Calculated properties

TaVAl in Imma, orthorhombic was studied in PBEsol, where its lowest optical phonon at the zone centre (negative if imaginary) equals 109.9 cm⁻¹, its electron-phonon coupling constant λ equals 0.576 and its electrons' mean free path at 300 K equals 2.859 nm. Within vdW-DF2, AgSbO2 in C2/c, monoclinic is found to have a lowest optical phonon at the zone centre (negative if imaginary) of 54.14 cm⁻¹. Within MACE-MPA-0 (machine-learned potential), BaPbSe2 in P63/mmc (on the lattice of BaCaSe2) is found to have a lowest optical phonon at the zone centre (negative if imaginary) of 34.32 cm⁻¹. Within HISS, Ti5Ir in Cmmm is found to have a lowest optical phonon at the zone centre (negative if imaginary) of 78.75 cm⁻¹. Within HSE06, Ca2RhNiZn in Imm2 (at 9 GPa) is found to have a lowest optical phonon at the zone centre (negative if imaginary) of 121.0 cm⁻¹. Within PBEsol, A15 V3Au in Pm-3n is found to have a lowest optical phonon at the zone centre (negative if imaginary) of 85.70 cm⁻¹. In4AlAs2P3 in Imm2, orthorhombic was studied in PET-OMAD-S (machine-learned potential), where its lowest optical phonon at the zone centre (negative if imaginary) equals 45.88 cm⁻¹, its mean lattice thermal conductivity at 300 K equals 15.15 W/(m K) and its mean lattice thermal conductivity at 300 K with a single isotope of each element equals 15.17 W/(m K). Within HSE06, Y2ZrN3 in P-3m1 is found to have a lowest optical phonon at the zone centre (negative if imaginary) of 134.3 cm⁻¹. Within SevenNet-l3i5+D3(BJ) (machine-learned potential), ZnHgGe2O6 in R3, rhombohedral is found to have a lowest optical phonon at the zone centre (negative if imaginary) of 96.66 cm⁻¹. Within HSE06, Mg2Nb2Ti in I4/mmm, tetragonal (at the lattice parameters of Mg2Hf2Ti) is found to have a lowest optical phonon at the zone centre (negative if imaginary) of 79.23 cm⁻¹. Sr2RuAlO6 in Fm-3m, cubic was studied in r2SCAN (remark: not the ground state), where its lowest optical phonon at the zone centre (negative if imaginary) equals 14.41 cm⁻¹. Within HSE06, Sn2Si3C4Ge in I-4m2, tetragonal is found to have a lowest optical phonon at the zone centre (negative if imaginary) of 99.06 cm⁻¹.